crystal  space group  functional  result
Zr-Pd-Cu compound Zr2Pd3Cu  P4mm  r2SCAN  mean Bader charge (Zr) 1.70 e; mean Bader charge (Pd) -0.98 e; mean Bader charge (Cu) -0.47 e
Y2Cu3Al5  Ibam  r2SCAN  states at the Fermi level per eV per atom of its element (Y 4d) 0.67; states at the Fermi level per eV per atom of its element (Cu 3d) 0.081; states at the Fermi level per eV per atom of its element (Al 3p) 0.24